DFT results

r2SCAN meta-GGA gives a neutral Co vacancy (V(Co)) (next to 2 Co, 4 Fe and 6 Pd) in Pd3Co3Fe2 in P-4m2 (32-atom cell) an average outward relaxation of the first-neighbor shell around the defect of -0.017 Å and a largest displacement of a host atom of 0.061 Å.
r2SCAN meta-GGA gives a neutral Y-on-Al antisite defect (Y(Al)) in Al2Zn2Y in I4/mmm (25-atom cell) an average outward relaxation of the first-neighbor shell around the defect of 0.115 Å and a largest displacement of a host atom of 0.174 Å.
r2SCAN meta-GGA gives a neutral Zr vacancy in Hf3ZrC4 in Pm-3m (32-atom cell) (remark: doubtful: the cell's symmetry or starting geometry may have kept it from a lower structure) an average outward relaxation of the first-neighbor shell around the defect of 0.089 Å and a largest displacement of a host atom of 0.089 Å.
r2SCAN meta-GGA gives a neutral N vacancy (site 1 of 5) in Hf4Ti2CN5 in P3m1 (48-atom cell) an average outward relaxation of the first-neighbor shell around the defect of 0.110 Å and a largest displacement of a host atom of 0.112 Å.
r2SCAN meta-GGA predicts that a neutral La vacancy (7-fold site) in La3Zn2Sn2 in Immm (35-atom cell) has an average outward relaxation of the first-neighbor shell around the defect of 0.035 Å and a largest displacement of a host atom of 0.106 Å.
DFT (PBEsol) gives a neutral Al vacancy (V(Al)) in Al3Pd2U in P6/mmm (36-atom cell) (remark: not the ground state) an average outward relaxation of the first-neighbor shell around the defect of -0.177 Å and a largest displacement of a host atom of 0.411 Å.
r2SCAN meta-GGA gives a neutral N vacancy (V(N)) (site 1 of 8) in ordered In0.375Al0.625N in Cm (48-atom cell) an average outward relaxation of the first-neighbor shell around the defect of -0.017 Å and a largest displacement of a host atom of 0.258 Å.
r2SCAN meta-GGA gives a neutral In-on-vanadium antisite defect (In(V)) (3-fold site) in InV3C2 in P63/mmc (48-atom cell) an average outward relaxation of the first-neighbor shell around the defect of 0.109 Å and a largest displacement of a host atom of 0.172 Å.
r2SCAN meta-GGA gives a neutral Sc-on-Al antisite defect (Sc(Al)) in Al2Sc4YN7 in C2/m (42-atom cell) an average outward relaxation of the first-neighbor shell around the defect of 0.068 Å and a largest displacement of a host atom of 0.100 Å.
r2SCAN meta-GGA predicts that a neutral Zr-on-Ge antisite defect (Zr(Ge)) (next to 6 Hf) in ZrHfCGe in P-6m2 (32-atom cell) has an average outward relaxation of the first-neighbor shell around the defect of 0.065 Å and a largest displacement of a host atom of 0.082 Å.
r2SCAN meta-GGA predicts that a neutral Al vacancy (V(Al)) in AlIrLa in Pnma (24-atom cell) (remark: doubtful: the result may have an error that comes from the set-up or the analysis) has an average outward relaxation of the first-neighbor shell around the defect of 0.182 Å.
r2SCAN meta-GGA gives a neutral Ir vacancy (V(Ir)) in ZnIr2Zr in Fm-3m (32-atom cell) an average outward relaxation of the first-neighbor shell around the defect of -0.070 Å and a largest displacement of a host atom of 0.124 Å.
r2SCAN meta-GGA predicts that a neutral Ni-on-Pt antisite in W6PtNi in P4/mmm (32-atom cell) has an average outward relaxation of the first-neighbor shell around the defect of -0.035 Å and a largest displacement of a host atom of 0.040 Å.
r2SCAN meta-GGA gives a neutral N-on-C antisite defect (N(C)) (next to 6 Hf) in TiHf3C2N2 in P4/mmm (32-atom cell) an average outward relaxation of the first-neighbor shell around the defect of 0.018 Å and a largest displacement of a host atom of 0.023 Å.
r2SCAN meta-GGA predicts that a neutral As-on-P antisite defect (As(P)) (site 4 of 4) in ordered NbAs0.125P0.875 in Cmm2 (32-atom cell) has an average outward relaxation of the first-neighbor shell around the defect of 0.043 Å and a largest displacement of a host atom of 0.044 Å.
r2SCAN meta-GGA gives a neutral Nb vacancy (V(Nb)) in NbHfLaN3 in P21/m (24-atom cell) an average outward relaxation of the first-neighbor shell around the defect of 0.121 Å and a largest displacement of a host atom of 0.189 Å.
r2SCAN meta-GGA predicts that a neutral Al-on-Cu antisite defect (Al(Cu)) in Al3CuAgPt in Pmm2 (24-atom cell) has an average outward relaxation of the first-neighbor shell around the defect of 0.098 Å and a largest displacement of a host atom of 0.184 Å.
r2SCAN meta-GGA gives a neutral Ta-on-Pd antisite defect (Ta(Pd)) (site 4 of 4) in Pd9TaY2 in P4/mmm (24-atom cell) an average outward relaxation of the first-neighbor shell around the defect of 0.023 Å and a largest displacement of a host atom of 0.100 Å.
r2SCAN meta-GGA predicts that a neutral N vacancy (V(N)) (site 2 of 8) in Nb5Ta2HfN8 in P1 (32-atom cell) has an average outward relaxation of the first-neighbor shell around the defect of -0.006 Å and a largest displacement of a host atom of 0.042 Å.
r2SCAN meta-GGA predicts that a neutral Ru vacancy (V(Ru)) (site 1 of 3) in Ru6NbTa2Ti3 in I4mm (24-atom cell) has an average outward relaxation of the first-neighbor shell around the defect of -0.069 Å and a largest displacement of a host atom of 0.084 Å.
r2SCAN meta-GGA gives a neutral Te vacancy (V(Te)) (site 1 of 2) in Sc6Ge2PTe3 in C2/m (36-atom cell) an average outward relaxation of the first-neighbor shell around the defect of 0.009 Å and a largest displacement of a host atom of 0.046 Å.
r2SCAN meta-GGA gives a neutral Nb vacancy (V(Nb)) in CaB2NbO6 in R-3 (40-atom cell) an average outward relaxation of the first-neighbor shell around the defect of 0.292 Å and a largest displacement of a host atom of 0.406 Å.
r2SCAN meta-GGA predicts that a neutral Nb-on-Ni antisite in NbNi2Si2 in I4/mmm (25-atom cell) has an average outward relaxation of the first-neighbor shell around the defect of 0.197 Å and a largest displacement of a host atom of 0.197 Å.
r2SCAN meta-GGA gives a neutral Rh vacancy (site 2 of 2) in HfNbRh6 in P4/mmm (32-atom cell) an average outward relaxation of the first-neighbor shell around the defect of -0.020 Å and a largest displacement of a host atom of 0.081 Å.
r2SCAN meta-GGA predicts that a neutral N-on-P antisite defect (N(P)) (site 2 of 2) in In4NP3 in Pmm2 (32-atom cell) has an average outward relaxation of the first-neighbor shell around the defect of -0.297 Å and a largest displacement of a host atom of 0.315 Å.
r2SCAN meta-GGA predicts that a neutral Zr vacancy (V(Zr)) (site 3 of 3) in ordered Hf0.25Zr0.75 in Pmm2 (32-atom cell) has an average outward relaxation of the first-neighbor shell around the defect of -0.026 Å and a largest displacement of a host atom of 0.057 Å.
r2SCAN meta-GGA predicts that a neutral Cd vacancy (V(Cd)) in CdPb2Te3 in Immm (30-atom cell) has an average outward relaxation of the first-neighbor shell around the defect of 0.153 Å and a largest displacement of a host atom of 0.359 Å.
r2SCAN meta-GGA predicts that a neutral Mn vacancy in YMnGe in Pnma (24-atom cell) has an average outward relaxation of the first-neighbor shell around the defect of 0.069 Å and a largest displacement of a host atom of 0.199 Å.
r2SCAN meta-GGA predicts that a neutral In-on-Ba antisite (18-fold site) in Ba3In5 in P63/mmc (32-atom cell) has an average outward relaxation of the first-neighbor shell around the defect of 0.016 Å and a largest displacement of a host atom of 0.181 Å.
r2SCAN meta-GGA gives a neutral Sr vacancy (site 3 of 3) in Sr3CaFe4O12 in Amm2 (40-atom cell) an average outward relaxation of the first-neighbor shell around the defect of 0.051 Å and a largest displacement of a host atom of 0.075 Å.
r2SCAN meta-GGA gives a neutral Mg vacancy in Na2MgC2O6 in R-3 (44-atom cell) an average outward relaxation of the first-neighbor shell around the defect of 0.225 Å and a largest displacement of a host atom of 0.240 Å.
r2SCAN meta-GGA predicts that a neutral Ge vacancy (V(Ge)) (site 1 of 3) in Ge5Si2 in Imma (28-atom cell) (remark: doubtful: a label or description may not fit the structure that was computed) has an average outward relaxation of the first-neighbor shell around the defect of -0.562 Å and a largest displacement of a host atom of 2.162 Å.